Computed values

Calculations on trigonal Al2 Si2 Sr1(101̄1) (#164) (d_slab = 13.0 Å) with PBEsol yield a mean nearest-neighbor separation of 2.603 angstrom, a slab thickness d between the centres of the outermost atoms of 10.83 angstrom and a min. internuclear distance of 2.394 angstrom.